DFT results

When the model's 81 C atoms bonded to four Si in the 4H-SiC in a stack of 4H-SiC/SiO₂ heterostructure formed on the polar faces (model no. 2) is calculated with PBEsol on HSE06 geometries (remark: atoms' shifts narrowly missed their lab check; one small model of the interface), the mean initial-state C 1s binding-energy shift (relative to the mean line inside the 4H-SiC) is -0.02 eV, the lowest initial-state C 1s binding-energy shift (relative to the mean line inside the 4H-SiC) is -1.47 eV and the highest initial-state C 1s binding-energy shift (relative to the mean line inside the 4H-SiC) is 0.32 eV.